{"formula": "LiNb2S4", "sg": "C2/m", "xc": "r2SCAN+rVV10", "formation energy [eV/atom]": -1.33}
{"formula": "ThCr2Si2-type As2BaRu2", "sg": "I4/mmm", "xc": "r²SCAN", "formation energy [eV/atom]": -0.81}